First-principles data

HSE06 ΔSCF gives a Hf atom (bonded to 6 O at 1.97 to 2.19 Å; 2.4 Å from the defect's centre; 1.2 Å into the monoclinic HfO2 from the interface) at an O vacancy (charge +2; 0.8 Å into the monoclinic HfO2 from the interface) in a stack of m-HfO2(001) on a-SiO2 (remark: atoms' shifts narrowly missed their lab check; one small model of the interface; the frozen core made Hf's shifts 21% too large in test molecules) a core-level Hf 4f binding-energy shift (relative to the same atom without the defect) of 0.99 eV.